DFT-LDA run on Li2HOCl (P4mm), sheet, 5 layers (remark: doubtful) finished: work function = 8.62 eV